Simulation summary

Ni-for-Si substitution at the Σ11 (113)[1-10] symmetric tilt grain boundary in cubic fluorite-type CoSi2, most stable site, one solute atom per 0.94 nm²
functional: r2SCAN
closest Ni-Si separation at the solute atom: 2.15 Å
closest Ni-Co separation at the solute atom: 2.35 Å
Ni solute charge from Bader analysis: -0.48 e
Hirshfeld-projected local moment on the Ni impurity atom: 0.00 μ_B
V_Voronoi of the Ni solute: 11.7 Å3